hydroxylated m-HfO2(001) at a bridging OH coverage of 7.6 nm⁻², surface Hf atom (bonded to 6 O, and to S of the adsorbate; 1.1 Å below the adsorbate-free surface's top heavy atom) beside intact adsorbed EtSH, 0.95 nm⁻² coverage; HSE06 ΔSCF on r2SCAN+rVV10 geometries (remark: its lab check passed, but had no case like this; less sure for a transition metal in a compound); Hf 4f7/2 binding energy shift relative to the substrate peak -0.05 eV